Simulation summary

We ran PBEsol at r²SCAN's lattice on an O-for-N substitution (O_{N}) in wurtzite AlN (P6₃mc) (charge -1, Cs symmetry, atom: the defect's O, with 3 Al as neighbours) and found that its single-atom (Einstein) wavenumber (stiffest axis, with all other atoms held) is 676 cm-1.